First-principles data

CsH2O4P (P21/m, #11), strained +3.38% in shear between [001] and [010]; GGA-PBEsol; electron band mass 0.47 m₀
BaSnO2 (P4mm); GGA-PBE; electron band mass 0.45 m₀
Ge2S5Sc2 (P-3m1, #164); GGA-PBE; electron band mass 0.38 m₀
InSe, 2D slab, biaxially strained in plane by -1.5%; MS2; electron band mass 0.21 m₀
Al5InGa2Sb2As6 (Pm); GGA-PBEsol; electron band mass 0.07 m₀
h-BN, (0001)-plane biaxial strain: -1%; DFT-LDA; electron band mass 0.50 m₀
B2NP (Pmm2, #25); rev-vdW-DF2; electron band mass 0.65 m₀
C2Cs2Pt (P-3m1, #164); r²SCAN; electron band mass 0.33 m₀
MoSe2Te2W (P3m1, #156); GGA-PBEsol; electron band mass 0.45 m₀
Ga2LuN12Sc8Y (C2/m, #12); r²SCAN; electron band mass 0.29 m₀
Hf2ZrS6, sheet, -1% biaxial strain in its plane; GGA-PBEsol (remark: doubtful); electron band mass 0.40 m₀
O2SnZn (P4mm, #99), under 1 GPa; DFT-LDA; electron band mass 0.44 m₀
As3Ga5InP3 (Cm, #8), under biaxial strain of -2.25% in the (001) plane, other dimensions fixed; GGA-PBEsol; electron band mass 0.13 m₀
GeSi7C8 (P3m1), +1.5% uniaxial strain along [0001], other dimensions held; GFN1-xTB (tight binding); electron band mass 0.60 m₀
CdSe5Zn4 (I-4m2, #119), strained +1.5% in shear between [110] and [001]; GGA-PBE; electron band mass 0.08 m₀
wurtzite GaP (P63mc, #186), +0.8% uniaxial deformation along [11-20]; GGA-PBE; electron band mass 0.18 m₀ [experiment: unstrained GaP (F-43m): electron mass = 0.35 m_e (298 K)]
SnSiO4 (P21); revPBE; electron band mass 0.64 m₀
N2OSi2 (Cmc21, #36), (010)-plane biaxial strain: +1.2%; mBJ; electron band mass 0.47 m₀
F6GaNa3 (Fm-3m, #225), using the Na3InF6 cell parameters; SCAN; electron band mass 0.57 m₀
AlLaO3 (P3m1, #156); GGA-PBE; electron band mass 0.37 m₀
SnGeSi2O8 (P3m1); GGA-PBE; electron band mass 0.55 m₀
Bi2O13Pb4Sn2 (Imm2, #44); GGA-PBE; electron band mass 0.62 m₀
smithsonite (ZnCO3) (R-3c); GGA-PBE; electron band mass 0.65 m₀
Al2BiLaO6 (I-42m, #121), -0.5% uniaxial deformation along [001]; GGA-PBEsol; electron band mass 0.29 m₀